Calculated properties

Sn4Te4SeS (space group No. 10) | DFT (r2SCAN) (remark: doubtful: it includes the strain energy of another functional's geometry) | alloy formation enthalpy from the R-3m parent compounds Sn2Te2Se and Sn2Te2S 2.113 meV atom⁻¹